Computed values

Task: estimate the DFT-PBEsol result for V4Ni (space group C2/m) (-1.5% biaxial strain in the (001) plane).
Answer: density of states within about 0.2 eV of the Fermi energy 1.205 states/eV per atom, ΔE vs. the undeformed cell 4.952 meV/atom and average in-plane stress (tensile positive) -4.008 GPa

Task: estimate the WC result for TaVSi4 (space group Cm) (on the lattice of TaNbSi4).
Answer: density of states within about 0.2 eV of the Fermi energy 0.650 states/eV per atom

Q: What does hybrid DFT (HSE06) give for V4Ta (space group R-3m)?
A: The density of states within about 0.2 eV of the Fermi energy is 1.260 states/eV per atom.

Q: What does vdW-DF-cx give for BaPt2Au4 (space group I4/mmm)?
A: The density of states within about 0.2 eV of the Fermi energy is 0.429 states/eV per atom.